DFT results

Formula; Symmetry; Theory; Result
Ca5Pt2As; Cmcm, no. 63; r2SCAN meta-GGA; energy of formation -0.96 eV/atom
hexagonal antiperovskite LiBa3N; -; DFT (PBE); "density 3.54 g/cm³; energy above competing phases 9 meV/atom; cohesive energy 2.78 eV/atom; states at Fermi level 0.79 per eV per atom"
ScAlAs2; P3m1, no. 156; HSE06+D3; energy of formation -0.84 eV/atom
GaAs–AlAs mixed crystal with 32% AlAs and Mg impurities at a density of 10^17.5 cm⁻³ (growth conditions: 425 °C, anion share 0); -; VASP (PBEsol); "log10 of the holes per cm³ 17.44; log10 of the compensating charge per cm³ 12.86; log10 of the solubility per cm³ 17.14; supersaturation 0.0540 eV"